Computed values

rhombohedral (PH₄)Cl·3HF (R3) by r²SCAN+rVV10 -> ΔEf -0.93 eV atom⁻¹
monoclinic Mn₄Al₃Si₅ (C2) by DFT (r2SCAN) -> ΔEf -0.21 eV atom⁻¹
rhombohedral W₄Mo₃Te₆S₈ (R3) by r²SCAN+rVV10 -> ΔEf -0.61 eV atom⁻¹
tetragonal BiSn₄PTe₄ (I4) by DFT (r2SCAN) -> ΔEf -0.18 eV atom⁻¹
BaCaSi (P4/nmm) by rev-vdW-DF2 -> ΔEf -0.48 eV atom⁻¹
trigonal AlSi₂S (P3̄m1) by r²SCAN+D4 -> ΔEf -0.50 eV atom⁻¹
monoclinic GeTeO₄ (P2₁/m) by r²SCAN+rVV10 -> ΔEf -1.42 eV atom⁻¹
orthorhombic CuAsTe (Pnma) by DFT (r2SCAN) -> ΔEf -0.07 eV atom⁻¹
Ni4VO5 (I4/m) by r²SCAN+U -> ΔEf -1.38 eV atom⁻¹
cubic Na₄MgHgF₈ (F4̄3m) by DFT (r2SCAN) -> ΔEf -2.79 eV atom⁻¹
hexagonal Mg₂ZrAlB₈ (P6/mmm) by DFT (r2SCAN) -> ΔEf -0.38 eV atom⁻¹
Ti3InO (Pm-3m) by DFT (r2SCAN) -> ΔEf -1.25 eV atom⁻¹
tetragonal CdBe₄Te₅ (I4̄m2) by r²SCAN+rVV10 -> ΔEf -0.44 eV atom⁻¹
orthorhombic Ca₂Ga₂O₅ (Ima2) by hybrid DFT (HSE06) -> ΔEf -2.46 eV atom⁻¹
rhombohedral Na₂InIrS₄ (R3̄m) by DFT (r2SCAN) -> ΔEf -0.97 eV atom⁻¹
trigonal MgPtTeO₆ (P3̄1c) by hybrid DFT (HSE06) -> ΔEf -1.26 eV atom⁻¹